{"formula": "clean monoclinic HfO2(-111)", "case": "ordered monolayer of the alcohol C10H5F17O (R-OH → RO* + H*, R = 1H,1H,2H,2H-perfluorodecyl, H* on a surface anion), 3.44 × 10¹⁴ molecules/cm², 3 per cell", "xc": "optB88-vdW on rev-vdW-DF2 geometries", "remark": "this kind of calculation missed its lab check; such changes were mostly too negative; protons moved, so the layer isn't quite the equation's product", "change in work function on coating (the step in the vacuum level, with no band bending) [eV]": 0.10}
{"formula": "dissociative ionization of gaseous GaBr3 into GaBr2 + Br⁺ + 2 e⁻ by electron impact", "xc": "B2GP-PLYP-D3(BJ)//ωB97X-D3(BJ)", "remark": "not checked against measurements", "thermochemical threshold energy at 0 K [eV]": 15.16}